DFT results

Compound	Symmetry	Case	Functional	Remark	log10 of the Na tracer diffusion coefficient (or its upper bound) at 600 K with 2% Na vacancies, from MD with a universal interatomic potential [cm²/s]
GeNa2O4Zn	Pc, No. 7	element: Na, temperature: 600, vacancies: 2	PET-MAD, by classical dynamics	perhaps an upper limit	-6.89